Computed values

rutile NiF2 (P42/mnm), +3% biaxial strain in the (001) plane, other dimensions held
functional: LDA
remark: doubtful
strain energy E_s: 15.85 meV atom⁻¹
average in-plane stress (tensile positive): 7.718 GPa

TiNiSi2 (P4/mmm), +3% biaxial strain in the (001) plane
functional: LDA
wavenumber of the lowest-lying optical phonon at the Brillouin zone centre (negative if imaginary): 106.0 1/cm

monoclinic InN4Sc2Y (P2/m, no. 10)
functional: GGA-PBEsol
average electron effective mass: 0.27 mₑ

monoclinic Cs2Mn2O3 (P21/c, no. 14)
functional: r²SCAN
net magnetization: 0.0 μB/atom

hexagonal MoPb2 (P6222, no. 180)
functional: GGA-PBE
remark: without LO-TO splitting
highest phonon wavenumber at q = 0 (without LO–TO splitting): 150 1/cm

orthorhombic Pb2Y (Cmce, no. 64)
functional: revPBE
remark: doubtful: it includes the strain energy of another functional's geometry
formation energy: -0.3 eV atom⁻¹
measured: Pb2Y (phase not stated): formation enthalpy = -111.7 kJ/mol (direct isoperibol calorimetry)

CdCrSe2 (R3m), -1% uniaxial strain along [11-20]
functional: GGA-PBEsol
V/N: 26 Å³/atom

tetragonal AgCuGa2Se4 (I-4, no. 82), -1% (001) biaxial strain
functional: GGA-PBE
lattice constant a: 5.783 Å
unit-cell edge length c: 11.49 Å
crystallographic density D_x: 5.418 g/cm³
average nearest-neighbor distance: 2.472 Å
d_min(Se–first shell): 2.444 Å
largest Se–ligand distance in the first coordination shell: 2.623 Å

rhombohedral FeLaO6Sc2 (R32, no. 155)
functional: GGA-PBE
hole conductivity effective mass (directional harmonic mean): 1.256 mₑ
largest local spin magnetic moment μ_spin: 3.917 Bohr magnetons

hexagonal Co4LuNi (P-6m2, no. 187)
functional: MACE-MPA-0 (machine-learned potential)
bulk elastic modulus: 165 GPa

trigonal NbSe2Te2W (P3m1, no. 156), -2% (0001) biaxial strain
functional: LDA
V/N: 22 Å³/atom

tetragonal BaIn2 (P4/nmm, no. 129), uniaxial strain ε = -1.5% along [110]
functional: r²SCAN
remark: without LO-TO splitting
highest phonon wavenumber at q = 0 (without LO–TO splitting): 132 1/cm

orthorhombic ordered W0.5Mo0.5O3 (Amm2, no. 38), +3.6% shear deformation between [100] and [010]
functional: GGA-PBEsol
strain energy E_s: 3.494 meV atom⁻¹
τ_shear: 2.222 GPa

monoclinic Bi2NiO6Sn (Cm, no. 8)
functional: MACE-MPA-0 (machine-learned potential)
remark: not the ground state
wavenumber of the lowest-lying optical phonon at the Brillouin zone centre (negative if imaginary): -39.58 1/cm

CsCl-type AlCo
functional: GGA-PBEsol
density of electronic states g(E) within roughly 0.2 eV on either side of the Fermi level: 0.407 states/eV per atom
Hill shear modulus: 117.7 GPa
Young's modulus (Voigt–Reuss–Hill average): 294.1 GPa
elastic stiffness c11: 301.4 GPa
elastic stiffness c12: 142.1 GPa
elastic stiffness c44: 153.0 GPa
measured: Young's modulus = 300 GPa

TiMo (Cmmm), +1% uniaxial strain along [010]
functional: EAM (force field)
remark: doubtful: it relaxed to a cell whose proportions differ from the given one's by over 8%; without LO-TO splitting
highest phonon wavenumber at q = 0 (without LO–TO splitting): 293 1/cm

monoclinic ordered Ge0.5Si0.5O2 (Cc, no. 9), -0.8% (001) biaxial strain
functional: GGA-PBE
lattice constant a: 5.091 Å
cell parameter along the b axis: 8.801 Å
unit-cell edge length c: 8.544 Å
crystallographic density D_x: 2.859 g/cm³
average nearest-neighbor distance: 1.650 Å
d_min(Si–first shell): 1.623 Å

hexagonal SeTeW (P63mc, no. 186), -0.75% (0001) biaxial strain
functional: r2SCAN+D3(BJ)
V/N: 23 Å³/atom

hexagonal HfN6Zr5 (P-6m2, no. 187), +0.75% shear deformation between [0001] and [1-100]
functional: GGA-PBEsol
density of electronic states g(E) within roughly 0.4 eV on either side of the Fermi level: 0.262 states/eV per atom
strain energy E_s: 0.243 meV atom⁻¹
τ_shear: 0.917 GPa

cubic Fe3Pt (Pm-3m, no. 221)
functional: EAM (force field)
V/N: 12 Å³/atom

orthorhombic AsBInSb (Pmm2, no. 25)
functional: GGA-PBE
formation energy: 0.3 eV atom⁻¹

monoclinic Fe3Ge6HfMn3 (P2, no. 3), uniaxial strain ε = -1% along [100]
functional: GGA-PBEsol
net magnetization: 0.7 μB/atom

orthorhombic ordered In0.5Ga0.5Te (I222, no. 23)
functional: r²SCAN
calculated electronic band gap: 0.3 eV

monoclinic Al3As8B5 (Pm, no. 6), at p = 2 GPa
functional: rev-vdW-DF2
density of electronic states g(E) within roughly 0.4 eV on either side of the Fermi level: 0.195 states/eV per atom